Relaxed structures from a DFT study of the etch step (*Ge)2(*GeF)GeF + Cl2(g) → (*Ge)2GeClF + *GeClF (Cl2 breaking the Ge-Ge dimer bond) on Ge(100)-(2×1), with one F on each dimer atom

They can include metastable forms, forms that only their symmetry keeps from distorting, and reference structures, such as a clean host or a free molecule. Many lattices were held, and may come from another functional. Learned potentials proposed many of the starting structures, and made any amorphous part.

A slab (2 Cl, 8 F, 56 Ge and 16 H atoms), relaxed in r2SCAN+rVV10 with the first 32 atoms held:
82
Lattice="11.3135 0 0 0 11.3135 0 0 0 27.5" pbc="T T F"
H 3.677 0.849 6.007
H 9.331 0.846 6
H 4.808 1.98 6.007
H 10.467 1.982 6
H 0.846 3.674 6
H 6.505 3.677 6.007
H 1.982 4.811 6
H 7.637 4.808 6.007
H 3.674 6.503 6
H 9.334 6.505 6.007
H 4.811 7.639 6
H 10.465 7.637 6.007
H 0.849 9.334 6.007
H 6.503 9.331 6
H 1.98 10.465 6.007
H 7.639 10.467 6
Ge 2.828 0 6.937
Ge 8.485 0 6.937
Ge 0 2.828 6.937
Ge 5.657 2.828 6.937
Ge 2.828 5.657 6.937
Ge 8.485 5.657 6.937
Ge 0 8.485 6.937
Ge 5.657 8.485 6.937
Ge 1.414 1.414 8.352
Ge 7.071 1.414 8.352
Ge 4.243 4.243 8.352
Ge 9.899 4.243 8.352
Ge 1.414 7.071 8.352
Ge 7.071 7.071 8.352
Ge 4.243 9.899 8.352
Ge 9.899 9.899 8.352
Ge 11.291 0.02 9.761
Ge 2.814 2.845 9.767
Ge 8.5 2.812 9.765
Ge 0.02 5.638 9.761
Ge 5.638 5.672 9.762
Ge 2.845 8.467 9.765
Ge 8.468 8.505 9.764
Ge 5.675 11.299 9.763
Ge 4.25 1.419 11.119
Ge 7.066 4.239 11.114
Ge 9.901 7.072 11.103
Ge 1.41 9.902 11.103
Ge 9.897 1.417 11.247
Ge 1.415 4.243 11.247
Ge 4.242 7.066 11.245
Ge 7.072 9.905 11.246
Ge 2.82 0.006 12.483
Ge 5.663 2.828 12.522
Ge 8.488 5.658 12.479
Ge 0.001 8.485 12.487
Ge 8.482 0.008 12.707
Ge -0.001 2.83 12.7
Ge 2.831 5.652 12.705
Ge 5.658 8.485 12.691
Ge 1.473 1.368 14.033
Ge 9.837 4.297 14.023
Ge 7.132 7.019 14.013
Ge 1.362 7.124 14.029
Ge 9.953 9.848 14.022
Ge 4.181 9.952 14.008
Ge 7.028 1.473 14.074
Ge 4.295 4.19 14.057
Ge 5.126 0.503 15.265
Ge 3.346 2.307 15.301
Ge 7.969 3.373 15.308
Ge 6.178 5.162 15.277
Ge 10.792 6.174 15.26
Ge 9.011 7.962 15.257
Ge 2.304 9.012 15.26
Ge 0.52 10.796 15.261
F 2.828 2.763 16.896
F 8.53 2.995 16.909
F 5.726 5.721 16.86
F 11.232 5.737 16.886
F 8.558 8.404 16.879
F 2.752 8.584 16.886
F 0.083 11.225 16.89
F 5.564 11.216 16.852
Cl 5.766 2.107 18.309
Cl 5.853 3.8 19.353

A slab (2 Cl, 8 F, 56 Ge and 16 H atoms), relaxed in r2SCAN+rVV10 with the first 32 atoms held:
82
Lattice="11.3135 0 0 0 11.3135 0 0 0 27.5" pbc="T T F"
H 3.677 0.849 6.007
H 9.331 0.846 6
H 4.808 1.98 6.007
H 10.467 1.982 6
H 0.846 3.674 6
H 6.505 3.677 6.007
H 1.982 4.811 6
H 7.637 4.808 6.007
H 3.674 6.503 6
H 9.334 6.505 6.007
H 4.811 7.639 6
H 10.465 7.637 6.007
H 0.849 9.334 6.007
H 6.503 9.331 6
H 1.98 10.465 6.007
H 7.639 10.467 6
Ge 2.828 0 6.937
Ge 8.485 0 6.937
Ge 0 2.828 6.937
Ge 5.657 2.828 6.937
Ge 2.828 5.657 6.937
Ge 8.485 5.657 6.937
Ge 0 8.485 6.937
Ge 5.657 8.485 6.937
Ge 1.414 1.414 8.352
Ge 7.071 1.414 8.352
Ge 4.243 4.243 8.352
Ge 9.899 4.243 8.352
Ge 1.414 7.071 8.352
Ge 7.071 7.071 8.352
Ge 4.243 9.899 8.352
Ge 9.899 9.899 8.352
Ge 11.299 0.014 9.771
Ge 2.827 2.84 9.759
Ge 8.512 2.802 9.767
Ge 0.005 5.644 9.759
Ge 5.631 5.683 9.765
Ge 2.844 8.47 9.775
Ge 8.473 8.489 9.76
Ge 5.671 11.307 9.76
Ge 4.259 1.427 11.134
Ge 7.071 4.243 11.097
Ge 9.887 7.06 11.135
Ge 1.414 9.901 11.13
Ge 1.418 4.241 11.201
Ge 7.072 9.896 11.208
Ge 9.904 1.408 11.263
Ge 4.243 7.073 11.264
Ge 2.843 0.01 12.509
Ge 5.688 2.858 12.524
Ge 8.456 5.627 12.521
Ge 11.301 8.478 12.511
Ge 0.041 2.839 12.675
Ge 2.798 5.642 12.68
Ge 5.674 8.515 12.687
Ge 8.472 11.277 12.682
Ge 1.465 1.357 14.04
Ge 6.992 1.416 14.014
Ge 4.245 4.159 14.017
Ge 9.908 4.325 14.002
Ge 1.371 7.131 14.035
Ge 7.155 7.06 14.023
Ge 9.948 9.846 14.049
Ge 4.188 9.946 14.042
Ge 5.124 0.504 15.304
Ge 3.338 2.289 15.306
Ge 8.649 2.681 15.279
Ge 5.483 5.823 15.301
Ge 10.819 6.188 15.295
F 4.225 7.084 15.319
Ge 9.024 7.965 15.31
Ge 2.3 9.016 15.277
Ge 0.523 10.79 15.275
F 9.897 1.421 15.392
F 5.616 0.075 16.918
F 2.916 2.779 16.923
F 11.254 5.688 16.904
F 8.527 8.385 16.924
F 2.642 8.682 16.948
F 0.198 11.136 16.947
Cl 8.235 3.12 17.313
Cl 5.776 5.508 17.376

A slab (2 Cl, 8 F, 56 Ge and 16 H atoms), relaxed in r2SCAN+rVV10 with the first 32 atoms held:
82
Lattice="11.3135 0 0 0 11.3135 0 0 0 27.5" pbc="T T F"
H 3.677 0.849 6.007
H 9.331 0.846 6
H 4.808 1.98 6.007
H 10.467 1.982 6
H 0.846 3.674 6
H 6.505 3.677 6.007
H 1.982 4.811 6
H 7.637 4.808 6.007
H 3.674 6.503 6
H 9.334 6.505 6.007
H 4.811 7.639 6
H 10.465 7.637 6.007
H 0.849 9.334 6.007
H 6.503 9.331 6
H 1.98 10.465 6.007
H 7.639 10.467 6
Ge 2.828 0 6.937
Ge 8.485 0 6.937
Ge 0 2.828 6.937
Ge 5.657 2.828 6.937
Ge 2.828 5.657 6.937
Ge 8.485 5.657 6.937
Ge 0 8.485 6.937
Ge 5.657 8.485 6.937
Ge 1.414 1.414 8.352
Ge 7.071 1.414 8.352
Ge 4.243 4.243 8.352
Ge 9.899 4.243 8.352
Ge 1.414 7.071 8.352
Ge 7.071 7.071 8.352
Ge 4.243 9.899 8.352
Ge 9.899 9.899 8.352
Ge 11.291 0.02 9.761
Ge 2.815 2.845 9.768
Ge 8.5 2.812 9.766
Ge 0.021 5.638 9.762
Ge 5.638 5.672 9.763
Ge 2.845 8.467 9.765
Ge 8.469 8.505 9.764
Ge 5.675 11.298 9.764
Ge 4.252 1.419 11.12
Ge 7.066 4.239 11.116
Ge 9.901 7.071 11.104
Ge 1.41 9.902 11.102
Ge 9.897 1.416 11.247
Ge 1.415 4.242 11.249
Ge 4.243 7.065 11.246
Ge 7.073 9.905 11.247
Ge 2.82 0.005 12.482
Ge 5.666 2.826 12.525
Ge 8.487 5.659 12.481
Ge 0.003 8.484 12.489
Ge 8.483 0.007 12.708
Ge 0 2.828 12.7
Ge 2.834 5.65 12.708
Ge 5.66 8.482 12.692
Ge 1.472 1.366 14.033
Ge 9.838 4.297 14.02
Ge 7.13 7.016 14.018
Ge 1.365 7.124 14.031
Ge 9.954 9.847 14.023
Ge 4.18 9.949 14.005
Ge 7.031 1.47 14.079
Ge 4.298 4.188 14.061
Ge 5.124 0.499 15.261
Ge 3.347 2.304 15.301
Ge 7.976 3.37 15.311
Ge 6.179 5.158 15.287
Ge 10.793 6.174 15.26
Ge 9.012 7.961 15.257
Ge 2.306 9.013 15.261
Ge 0.521 10.794 15.262
F 2.84 2.746 16.903
F 8.562 2.991 16.903
F 5.712 5.728 16.862
F 11.231 5.737 16.886
F 8.567 8.402 16.882
F 2.761 8.588 16.886
F 0.082 11.224 16.891
F 5.532 11.21 16.855
Cl 5.835 2.094 18.279
Cl 6.092 3.787 19.296

A slab (2 Cl, 8 F, 56 Ge and 16 H atoms), relaxed in r2SCAN+rVV10 with the first 32 atoms held:
82
Lattice="11.3135 0 0 0 11.3135 0 0 0 27.5" pbc="T T F"
H 3.677 0.849 6.007
H 9.331 0.846 6
H 4.808 1.98 6.007
H 10.467 1.982 6
H 0.846 3.674 6
H 6.505 3.677 6.007
H 1.982 4.811 6
H 7.637 4.808 6.007
H 3.674 6.503 6
H 9.334 6.505 6.007
H 4.811 7.639 6
H 10.465 7.637 6.007
H 0.849 9.334 6.007
H 6.503 9.331 6
H 1.98 10.465 6.007
H 7.639 10.467 6
Ge 2.828 0 6.937
Ge 8.485 0 6.937
Ge 0 2.828 6.937
Ge 5.657 2.828 6.937
Ge 2.828 5.657 6.937
Ge 8.485 5.657 6.937
Ge 0 8.485 6.937
Ge 5.657 8.485 6.937
Ge 1.414 1.414 8.352
Ge 7.071 1.414 8.352
Ge 4.243 4.243 8.352
Ge 9.899 4.243 8.352
Ge 1.414 7.071 8.352
Ge 7.071 7.071 8.352
Ge 4.243 9.899 8.352
Ge 9.899 9.899 8.352
Ge 11.3 0.014 9.768
Ge 2.825 2.84 9.758
Ge 8.51 2.804 9.767
Ge 0.006 5.644 9.761
Ge 5.631 5.683 9.765
Ge 2.845 8.469 9.775
Ge 8.473 8.488 9.758
Ge 5.671 11.307 9.761
Ge 4.256 1.429 11.134
Ge 7.071 4.245 11.098
Ge 9.888 7.063 11.136
Ge 1.415 9.902 11.129
Ge 1.424 4.246 11.205
Ge 7.07 9.89 11.207
Ge 9.905 1.409 11.257
Ge 4.245 7.073 11.265
Ge 2.839 0.014 12.508
Ge 5.687 2.86 12.523
Ge 8.457 5.629 12.522
Ge 11.3 8.483 12.512
Ge 0.041 2.84 12.67
Ge 2.803 5.644 12.687
Ge 5.673 8.512 12.692
Ge 8.473 11.275 12.674
Ge 1.463 1.362 14.043
Ge 6.995 1.412 14.002
Ge 4.252 4.159 14.029
Ge 9.91 4.326 13.999
Ge 1.368 7.133 14.032
Ge 7.16 7.059 14.032
Ge 4.186 9.95 14.038
Ge 9.95 9.854 14.053
F 4.216 7.1 15.226
Ge 5.129 0.504 15.298
Ge 3.343 2.288 15.307
Ge 8.63 2.694 15.265
Ge 5.475 5.839 15.317
Ge 10.817 6.189 15.296
Ge 9.028 7.97 15.313
Ge 2.297 9.019 15.27
Ge 0.524 10.794 15.28
F 9.87 1.445 15.486
F 5.62 0.068 16.91
F 2.925 2.776 16.925
F 11.254 5.69 16.905
F 8.529 8.387 16.927
F 2.65 8.673 16.937
F 0.209 11.126 16.956
Cl 8.094 3.235 17.249
Cl 5.667 5.631 17.418

A slab (2 Cl, 8 F, 56 Ge and 16 H atoms), relaxed in r2SCAN+rVV10 with the first 32 atoms held:
82
Lattice="11.3135 0 0 0 11.3135 0 0 0 27.5" pbc="T T F"
H 3.677 0.849 6.007
H 9.331 0.846 6
H 4.808 1.98 6.007
H 10.467 1.982 6
H 0.846 3.674 6
H 6.505 3.677 6.007
H 1.982 4.811 6
H 7.637 4.808 6.007
H 3.674 6.503 6
H 9.334 6.505 6.007
H 4.811 7.639 6
H 10.465 7.637 6.007
H 0.849 9.334 6.007
H 6.503 9.331 6
H 1.98 10.465 6.007
H 7.639 10.467 6
Ge 2.828 0 6.937
Ge 8.485 0 6.937
Ge 0 2.828 6.937
Ge 5.657 2.828 6.937
Ge 2.828 5.657 6.937
Ge 8.485 5.657 6.937
Ge 0 8.485 6.937
Ge 5.657 8.485 6.937
Ge 1.414 1.414 8.352
Ge 7.071 1.414 8.352
Ge 4.243 4.243 8.352
Ge 9.899 4.243 8.352
Ge 1.414 7.071 8.352
Ge 7.071 7.071 8.352
Ge 4.243 9.899 8.352
Ge 9.899 9.899 8.352
Ge 11.293 0.019 9.762
Ge 2.813 2.846 9.764
Ge 8.5 2.812 9.764
Ge 0.021 5.639 9.761
Ge 5.638 5.675 9.763
Ge 2.846 8.466 9.764
Ge 8.469 8.503 9.764
Ge 5.676 11.296 9.763
Ge 4.247 1.416 11.111
Ge 7.068 4.241 11.112
Ge 9.902 7.07 11.106
Ge 1.41 9.897 11.105
Ge 9.895 1.413 11.246
Ge 1.415 4.242 11.247
Ge 4.243 7.069 11.248
Ge 7.07 9.898 11.246
Ge 5.658 2.829 12.506
Ge 8.489 5.657 12.486
Ge 0 8.484 12.494
Ge 2.828 11.309 12.481
Ge 8.48 0.002 12.704
Ge -0.001 2.827 12.696
Ge 2.832 5.654 12.706
Ge 5.658 8.483 12.701
Ge 1.467 1.355 14.016
Ge 7.014 1.466 14.048
Ge 4.303 4.193 14.048
Ge 9.846 4.296 14.023
Ge 7.128 7.012 14.026
Ge 1.364 7.123 14.034
Ge 9.95 9.846 14.03
Ge 4.191 9.958 14.024
Ge 5.136 0.509 15.293
Ge 3.341 2.302 15.261
Ge 7.973 3.35 15.276
Ge 6.186 5.144 15.292
Ge 10.794 6.174 15.267
Ge 9.008 7.96 15.268
Ge 2.311 9.009 15.265
Ge 0.522 10.791 15.262
F 2.794 2.792 16.849
F 8.489 2.889 16.871
F 5.755 5.683 16.887
F 11.235 5.727 16.89
F 8.576 8.399 16.895
F 2.757 8.579 16.892
F 0.085 11.244 16.884
F 5.603 11.271 16.874
Cl 5.057 2.817 18.334
Cl 6.688 2.564 19.444

A slab (2 Cl, 8 F, 56 Ge and 16 H atoms), relaxed in r2SCAN+rVV10 with the first 32 atoms held:
82
Lattice="11.3135 0 0 0 11.3135 0 0 0 27.5" pbc="T T F"
H 3.677 0.849 6.007
H 9.331 0.846 6
H 4.808 1.98 6.007
H 10.467 1.982 6
H 0.846 3.674 6
H 6.505 3.677 6.007
H 1.982 4.811 6
H 7.637 4.808 6.007
H 3.674 6.503 6
H 9.334 6.505 6.007
H 4.811 7.639 6
H 10.465 7.637 6.007
H 0.849 9.334 6.007
H 6.503 9.331 6
H 1.98 10.465 6.007
H 7.639 10.467 6
Ge 2.828 0 6.937
Ge 8.485 0 6.937
Ge 0 2.828 6.937
Ge 5.657 2.828 6.937
Ge 2.828 5.657 6.937
Ge 8.485 5.657 6.937
Ge 0 8.485 6.937
Ge 5.657 8.485 6.937
Ge 1.414 1.414 8.352
Ge 7.071 1.414 8.352
Ge 4.243 4.243 8.352
Ge 9.899 4.243 8.352
Ge 1.414 7.071 8.352
Ge 7.071 7.071 8.352
Ge 4.243 9.899 8.352
Ge 9.899 9.899 8.352
Ge 11.293 0.019 9.761
Ge 2.812 2.847 9.765
Ge 8.501 2.812 9.764
Ge 0.02 5.638 9.762
Ge 5.637 5.676 9.761
Ge 2.845 8.467 9.764
Ge 8.469 8.503 9.764
Ge 5.676 11.295 9.762
Ge 4.246 1.415 11.109
Ge 7.067 4.243 11.108
Ge 9.902 7.071 11.107
Ge 1.41 9.899 11.105
Ge 9.899 1.415 11.246
Ge 1.415 4.243 11.249
Ge 4.245 7.072 11.246
Ge 7.073 9.902 11.246
Ge 2.825 0.001 12.483
Ge 5.658 2.827 12.499
Ge 8.486 5.658 12.483
Ge 0.001 8.485 12.494
Ge 8.485 0.005 12.704
Ge 0 2.828 12.7
Ge 2.834 5.657 12.702
Ge 5.659 8.488 12.697
Ge 1.475 1.365 14.026
Ge 7.02 1.474 14.043
Ge 4.3 4.187 14.039
Ge 9.841 4.297 14.022
Ge 7.134 7.023 14.021
Ge 1.368 7.125 14.03
Ge 9.957 9.852 14.032
Ge 4.189 9.958 14.018
Ge 5.133 0.519 15.269
Ge 3.348 2.307 15.284
Ge 7.981 3.346 15.295
Ge 6.186 5.146 15.265
Ge 10.796 6.174 15.259
Ge 9.017 7.962 15.264
Ge 2.314 9.008 15.265
Ge 0.531 10.794 15.265
F 5.665 5.686 16.845
F 5.574 0.013 16.873
F 2.834 2.744 16.886
F 8.563 2.845 16.855
F 11.229 5.733 16.885
F 8.578 8.379 16.895
F 2.759 8.568 16.888
F 0.092 11.229 16.89
Cl 5.783 3.363 18.304
Cl 6.347 1.778 19.362

A slab (2 Cl, 8 F, 56 Ge and 16 H atoms), relaxed in r2SCAN+rVV10 with the first 32 atoms held:
82
Lattice="11.3135 0 0 0 11.3135 0 0 0 27.5" pbc="T T F"
H 3.677 0.849 6.007
H 9.331 0.846 6
H 4.808 1.98 6.007
H 10.467 1.982 6
H 0.846 3.674 6
H 6.505 3.677 6.007
H 1.982 4.811 6
H 7.637 4.808 6.007
H 3.674 6.503 6
H 9.334 6.505 6.007
H 4.811 7.639 6
H 10.465 7.637 6.007
H 0.849 9.334 6.007
H 6.503 9.331 6
H 1.98 10.465 6.007
H 7.639 10.467 6
Ge 2.828 0 6.937
Ge 8.485 0 6.937
Ge 0 2.828 6.937
Ge 5.657 2.828 6.937
Ge 2.828 5.657 6.937
Ge 8.485 5.657 6.937
Ge 0 8.485 6.937
Ge 5.657 8.485 6.937
Ge 1.414 1.414 8.352
Ge 7.071 1.414 8.352
Ge 4.243 4.243 8.352
Ge 9.899 4.243 8.352
Ge 1.414 7.071 8.352
Ge 7.071 7.071 8.352
Ge 4.243 9.899 8.352
Ge 9.899 9.899 8.352
Ge 11.298 0.015 9.767
Ge 2.823 2.845 9.757
Ge 8.511 2.803 9.766
Ge 0.005 5.645 9.762
Ge 5.629 5.684 9.764
Ge 2.845 8.468 9.773
Ge 8.471 8.49 9.756
Ge 5.667 11.309 9.761
Ge 4.25 1.432 11.133
Ge 7.07 4.245 11.093
Ge 9.884 7.064 11.133
Ge 1.414 9.902 11.125
Ge 1.424 4.247 11.207
Ge 7.068 9.89 11.203
Ge 9.906 1.409 11.257
Ge 4.241 7.071 11.266
Ge 2.832 0.018 12.506
Ge 5.685 2.861 12.518
Ge 8.452 5.631 12.517
Ge 11.3 8.483 12.505
Ge 0.042 2.84 12.672
Ge 2.802 5.642 12.692
Ge 5.67 8.512 12.687
Ge 8.473 11.273 12.667
Ge 6.992 1.408 13.988
Ge 4.254 4.153 14.032
Ge 9.906 4.325 13.988
Ge 1.364 7.132 14.03
Ge 7.155 7.06 14.028
Ge 9.952 9.858 14.042
Ge 4.183 9.952 14.028
Ge 1.461 1.363 14.05
Ge 8.613 2.702 15.248
F 4.208 7.101 15.178
Ge 5.131 0.502 15.291
Ge 3.345 2.284 15.31
Ge 5.469 5.842 15.319
Ge 10.812 6.186 15.286
Ge 9.03 7.973 15.297
Ge 2.298 9.018 15.264
Ge 0.523 10.79 15.281
F 9.852 1.465 15.531
F 5.643 0.072 16.898
F 2.935 2.776 16.928
F 11.243 5.678 16.894
F 8.543 8.387 16.916
F 2.66 8.66 16.926
F 0.203 11.115 16.957
Cl 8.005 3.297 17.198
Cl 5.615 5.712 17.429

A slab (2 Cl, 8 F, 56 Ge and 16 H atoms), relaxed in r2SCAN+rVV10 with the first 32 atoms held:
82
Lattice="11.3135 0 0 0 11.3135 0 0 0 27.5" pbc="T T F"
H 3.677 0.848 6.007
H 9.331 0.846 6
H 4.808 1.98 6.007
H 10.467 1.982 6
H 0.846 3.674 6
H 6.505 3.677 6.007
H 1.982 4.811 6
H 7.637 4.808 6.007
H 3.674 6.503 6
H 9.334 6.505 6.007
H 4.811 7.639 6
H 10.465 7.637 6.007
H 0.848 9.334 6.007
H 6.503 9.331 6
H 1.98 10.465 6.007
H 7.639 10.467 6
Ge 2.828 0 6.937
Ge 8.485 0 6.937
Ge 0 2.828 6.937
Ge 5.657 2.828 6.937
Ge 2.828 5.657 6.937
Ge 8.485 5.657 6.937
Ge 0 8.485 6.937
Ge 5.657 8.485 6.937
Ge 1.414 1.414 8.352
Ge 7.071 1.414 8.352
Ge 4.243 4.243 8.352
Ge 9.899 4.243 8.352
Ge 1.414 7.071 8.352
Ge 7.071 7.071 8.352
Ge 4.243 9.899 8.352
Ge 9.899 9.899 8.352
Ge 11.299 0.015 9.772
Ge 2.823 2.843 9.763
Ge 8.512 2.802 9.767
Ge 0.004 5.645 9.76
Ge 5.631 5.683 9.766
Ge 2.844 8.468 9.773
Ge 8.471 8.491 9.763
Ge 5.67 11.309 9.76
Ge 4.256 1.425 11.138
Ge 7.071 4.242 11.097
Ge 9.886 7.058 11.138
Ge 1.414 9.896 11.13
Ge 1.412 4.243 11.209
Ge 7.069 9.898 11.21
Ge 9.903 1.409 11.263
Ge 4.241 7.073 11.264
Ge 2.84 0.008 12.511
Ge 5.688 2.859 12.525
Ge 8.456 5.623 12.525
Ge 11.302 8.475 12.513
Ge 0.034 2.838 12.685
Ge 2.795 5.644 12.683
Ge 5.67 8.517 12.686
Ge 8.475 11.279 12.684
Ge 1.466 1.356 14.046
Ge 6.993 1.419 14.015
Ge 4.245 4.161 14.016
Ge 9.898 4.322 14.019
Ge 1.367 7.126 14.044
Ge 7.154 7.066 14.016
Ge 4.189 9.947 14.046
Ge 9.957 9.851 14.047
Ge 5.127 0.51 15.303
F 9.906 1.406 15.349
Ge 3.343 2.293 15.304
Ge 8.65 2.664 15.301
Ge 5.496 5.818 15.295
Ge 10.806 6.19 15.304
Ge 9.022 7.974 15.303
Ge 2.305 9.01 15.28
Ge 0.532 10.784 15.282
F 4.24 7.078 15.355
F 5.621 0.089 16.918
F 2.924 2.783 16.921
F 11.226 5.698 16.921
F 8.528 8.393 16.919
F 2.639 8.672 16.951
F 0.197 11.123 16.953
Cl 8.295 3.014 17.363
Cl 5.861 5.449 17.352
